1. elementary step CH3CH2I* + * → C2H5* + I* on Mo(110): rev-vdW-DF2 (remark: not checked against measurements) ΔE of reaction with adsorbates at infinite separation -2.07 eV
2. clean Ru(0001) surface, reaction Ru(tmm)(CO)3 → C7H5O3Ru* + H* (by C-H scission; Ru(tmm)(CO)3 = tricarbonyl(trimethylenemethane)ruthenium), 1.01 nm² supercell: r2SCAN+rVV10 (remark: not checked against measurements) energy change of reaction from isolated reactants to adsorbed products -4.23 eV
3. elementary step NHNH* + * → NHN* + H* on W(110): RPBE//rev-vdW-DF2 (remark: not checked against measurements) ΔE of reaction with adsorbates at infinite separation -0.48 eV
4. reaction AlH3Cl* + Cu* → AlH2Cl* + CuH* on Cu(111): optB88-vdW//rev-vdW-DF2 (remark: this method puts whole depositions too far uphill) ΔE of reaction with adsorbates at infinite separation 0.22 eV
5. reaction Al(Me-amd)I2* → AlI2* + Me-amd* on Al-terminated θ-CuAl2(001), Me-amd: N,N'-dimethylacetamidinate: rev-vdW-DF2 (remark: this method puts whole depositions too far uphill) ΔE of reaction with adsorbates at infinite separation 0.00 eV
6. elementary step Mo(C6H6)* → Mo* + C6H6* on the Si-terminated Mo3Si(110) slab: RPBE//rev-vdW-DF2 (remark: this method puts whole depositions too far uphill) ΔE of reaction with adsorbates at infinite separation 1.53 eV
7. dissociation step *CF2C(O)CC(CF3)O → *CC(CF3)O + *CF2CO on the (211) facet of Rh: RPBE//rev-vdW-DF2 (remark: not checked against measurements) ΔE of reaction with adsorbates at infinite separation -0.52 eV
8. elementary step RhCl(CO)2* + AlCl3* → AlCl4* + Rh(CO)2* on Al/Rh-terminated RhAl(110): r2SCAN+rVV10//rev-vdW-DF2 (remark: this method puts whole depositions too far uphill) ΔE of reaction with adsorbates at infinite separation -0.34 eV
9. Si(100)-(2×1):H with one H per dimer atom, reaction SnCl4 → SnCl3* + Cl*, 1.18 nm² supercell: r2SCAN+rVV10 (remark: not checked against measurements) energy change of reaction from isolated reactants to adsorbed products -0.88 eV
10. amorphous HfO2 with 6.7 OH/nm², reaction O-H* + MoO2Cl2 → O-MoO2Cl* + HCl, 1.19 nm² supercell: r2SCAN+rVV10 (remark: not checked against measurements; one patch of a glass that a learned potential made) energy change of reaction from isolated reactants to adsorbed products -1.19 eV, reaction energy between isolated reactants and isolated products -0.84 eV, product desorption energy 0.35 eV
11. dried a-SiO2 substrate with strained Si exposed at the surface and free OH at 1.4 groups/nm², reaction PH2(tBu) → PH2* + tBu* (opening one of the surface's Si-O bonds; PH2(tBu) = (tert-butyl)phosphine), 1.45 nm² supercell: HSE06-D3(BJ)//r2SCAN+rVV10 (remark: not checked against measurements; one patch of a glass that a learned potential made; the slab has a lower form) ΔE, separated reactants → adsorbed products, annealed surface -0.90 eV
12. MoO(NH)* dissociation to MoON* and H* on the Mo/N termination of β-Mo2N(001): rev-vdW-DF2 (remark: this method puts whole depositions too far uphill) ΔE of reaction with adsorbates at infinite separation 0.56 eV
13. elementary step HCO* + * → CO* + H* on Pt(111): rev-vdW-DF2 (remark: not checked against measurements) ΔE of reaction with adsorbates at infinite separation -1.01 eV
14. a-Si3N4 with an areal density of 4.3 per nm² for NH2 and 4.3 per nm² for NH, reaction [C5H7O2]* + Ru(chd)(CO)3 → [C5H7O2]Ru(chd)(CO)2* + CO (Ru(chd)(CO)3 = tricarbonyl(1,3-cyclohexadiene)ruthenium) at a full inhibitor layer of acetylacetone (enol) (bound by Hacac + NH2* → C5H7O2* + NH3; 3.4 per nm²), less one molecule per cell,, 1.16 nm² supercell: ωB97M-V//r2SCAN+rVV10 (remark: not checked against measurements; its edge-sharing tetrahedra may be unusually reactive; one patch of a glass that a learned potential made; the slab has a lower form) energy change of reaction from isolated reactants to adsorbed products 0.55 eV
15. elementary step SiH3SiH2SiH2(ad) → SiH2SiH2(ad) + SiH3(ad) on TiSi(210) terminated by Si atoms (axis order b < c < a): rev-vdW-DF2 (remark: not checked against measurements; an adsorbate has partly split) ΔE of reaction with adsorbates at infinite separation -0.28 eV
16. dissociation step *CHCHCCO → *CHCHC + *CO on the (111) facet of Ir: RPBE//rev-vdW-DF2 (remark: not checked against measurements) ΔE of reaction with adsorbates at infinite separation -0.99 eV
17. Cl ligand transfer (C5H5)TiCl3(a) + AlH(CH3)2(a) → (C5H5)TiCl2(a) + AlH(CH3)2Cl(a) on the (110) face of Al3Ti terminated by aluminum: optB88-vdW//rev-vdW-DF2 (remark: this method puts whole depositions too far uphill) ΔE of reaction with adsorbates at infinite separation -0.87 eV
18. fluorinated monoclinic ZrO2(-111), with 18.0 F per nm², etch step *ZrF5 + HCl(g) → *ZrF5-Cl + H (on 1 O) (HCl splitting its H-Cl bond), 1.33 nm² surface cell: rev-vdW-DF2//r2SCAN+rVV10 (remark: not checked against measurements; a surface atom is also pulled from its site; other bonds change too; the product isn't quite the equation's; the surface is metastable, as it has a lower form) reaction energy from separated reactants to product 0.83 eV
19. the reaction Ti(CH3)* + H* → Ti* + CH4* on N/Ti-terminated TiN(100): optB88-vdW//rev-vdW-DF2 (remark: this method puts whole depositions too far uphill) ΔE of reaction with adsorbates at infinite separation -0.06 eV
20. the reaction CH2CHN(CH2)CH2* → CH2CHNCH2* + CH2* on Si-terminated NiSi2(111): r2SCAN+rVV10//rev-vdW-DF2 (remark: not checked against measurements) ΔE of reaction with adsorbates at infinite separation 0.62 eV
21. the reaction N2H4* → 2 NH2* on N-terminated ε-TaN(10-11): r2SCAN+rVV10//rev-vdW-DF2 (remark: not checked against measurements) ΔE of reaction with adsorbates at infinite separation -4.01 eV
22. amorphous silicon oxycarbide with 9% C and no H (modelled as Si42C10O64), reaction Si-O + H2 → Si-H + H-O of one molecule with one Si-O bond, at one 1.61 Å bond picked as typical, with the attacked Si bonded to 4 O, and the leaving O to 2 Si at an angle of 129° to the bond: rev-vdW-DF2 on r2SCAN+rVV10 geometries (remark: the same calculation in r2SCAN+rVV10 missed its lab check on reaction energies; the glass is a bond-switching model; the attacked bond doesn't fully break) overall reaction energy from the free gas molecule and guest-free glass to the product (negative if downhill) 1.49 eV
23. surface decomposition of SiHOH* to SiOH* + H* on the Si termination of Mo5Si3(110): optB88-vdW//rev-vdW-DF2 (remark: not checked against measurements) ΔE of reaction with adsorbates at infinite separation -0.24 eV
24. hydrogenated amorphous silicon carbonitride (SiCN:H) with 39% H (modelled as Si36N22C28H54), reaction Si-H + HF → Si-F + H2 of one molecule with one Si-H bond, at one 1.49 Å bond picked for a low transition state, with the attacked Si bonded to 1 H, 2 N and 1 C, and the leaving H to 1 Si: r2SCAN+rVV10 (remark: this method missed its lab check on reaction energies; the glass is a bond-switching model) energy change on reaction (starting from the free gas and the empty glass, by-product lost to the gas phase, negative if energetically favoured) -1.64 eV
25. reaction Sc(MeCp)* + H* → Sc* + MeCpH* on Al/Sc-terminated Al3Sc(111), MeCpH: 1-methylcyclopentadiene: optB88-vdW//rev-vdW-DF2 (remark: this method puts whole depositions too far uphill) ΔE of reaction with adsorbates at infinite separation 2.17 eV
26. Si22C22O33H66 supercell representing low-k OSG (SiCOH) with one terminal methyl per Si, reaction Si-CH3 + HCl → Si-Cl + CH4 of one molecule with one Si-CH3 bond, averaged over 3 representative bonds: PBE0-D3(BJ) on r2SCAN+rVV10 geometries (remark: the same calculation in r2SCAN+rVV10 missed its lab check on reaction energies; the glass is a bond-switching model) energy change on reaction (starting from the free gas and the empty glass, by-product lost to the gas phase, negative if energetically favoured) -1.05 eV
27. amorphous MoO3 with an OH density of 4.1 nm⁻², as a model of native Mo oxide, reaction HfCpCl3 → Hf(C5H5)Cl2* + Cl* (HfCpCl3 = trichloro(cyclopentadienyl)hafnium), 1.46 nm² supercell: rev-vdW-DF2//r2SCAN+rVV10 (remark: not checked against measurements; one patch of a glass that a learned potential made) energy change of reaction from isolated reactants to adsorbed products -0.87 eV
28. the reaction CH2N* → CH2* + N* on Si-terminated hexagonal MoSi2(10-11): RPBE//rev-vdW-DF2 (remark: not checked against measurements) ΔE of reaction with adsorbates at infinite separation -0.40 eV
29. H2* + Cl* → HCl* + H* on NiSi (111), mixed Ni–Si terminated surface: RPBE//rev-vdW-DF2 (remark: not checked against measurements) ΔE of reaction with adsorbates at infinite separation 0.74 eV
30. on Ni(111), the step Ni(CH3NC(CH3)NCH2)(a) → Ni(a) + CH3NC(CH3)NCH2(a): rev-vdW-DF2 (remark: this method puts whole depositions too far uphill) ΔE of reaction with adsorbates at infinite separation 0.18 eV
31. surface decomposition of CCN* to C2* + N* on the Al termination of Al3Ta(110): r2SCAN+rVV10//rev-vdW-DF2 (remark: not checked against measurements) ΔE of reaction with adsorbates at infinite separation 0.44 eV
32. Si4O5N2 with an amorphous structure, reaction Si-N + HF → Si-F + H-N of one molecule with one Si-N bond, single representative site, d(Si–N) = 1.73 Å, attacked Si coordination: 2 O + 2 N, leaving N coordination: 3 Si, ∠Si–N–Si = 107° and 129° to the breaking bond: r2SCAN+rVV10 (remark: this method missed its lab check on reaction energies; a learned potential made the glass; the attacked bond doesn't fully break) overall reaction energy from the free gas molecule and guest-free glass to the product (negative if downhill) 0.28 eV